First-principles data

ZnGaAlSe4 (I-4, no. 82) by DFT-r2SCAN -> wavenumber of the most intense infrared band 363 cm⁻¹, highest infrared intensity among the vibrational modes 499 km/mol, summed IR intensity ΣI_IR 1733 km/mol, highest polar LO phonon frequency 382 cm⁻¹
PdCrSnO6 (P4_2nm, no. 102) by r2SCAN and PBEsol+U -> wavenumber of the most intense infrared band 533 cm⁻¹, highest infrared intensity among the vibrational modes 2643 km/mol, summed IR intensity ΣI_IR 10051 km/mol, highest polar LO phonon frequency 746 cm⁻¹